Calculated properties

Calculations on substitutional nitrogen on the oxygen site in monoclinic hafnium oxide (O site with Hf coordination number 3 and average bond distance 2.08 Å, supercell moment 1 μB for charge 0, 0 μB for charge -1, metastable atomic arrangement for charge -1) with DD-r2SCAN (remark: one charge is never the lowest (negative U); the host also self-traps holes; from an extrapolated curve; such barriers missed their lab check, and real ones can be far lower) yield a classical thermal barrier for hole capture from the 1D configuration-coordinate model, starting charge state -1 of 0.50 eV. Calculations on substitutional germanium on the nitrogen site in gallium nitride (GaN) (net spin moment: 2 μB for charge +1, 1 μB for charge 0) with DD-r2SCAN (remark: from an extrapolated curve; such barriers missed their lab check, and real ones can be far lower) yield an electron capture barrier Eb (classical, CCD, initial charge state q = +1) of 1.09 eV and a classical thermal barrier for hole capture from the 1D configuration-coordinate model, starting charge state 0 of 0.53 eV.